First-principles data

| compound | functional | molar reaction entropy Δ_rS at T = 298 K and p = 1 bar [J/(mol K)] | ΣZPE(products) − ΣZPE(reactants) [kJ mol⁻¹] |
|---|---|---|---|
| gas-phase abstraction TiCpCl3 + SiCl3 → TiCpCl2 + SiCl4 | ωB97X-D3(BJ) | -17.9 | -0.3 |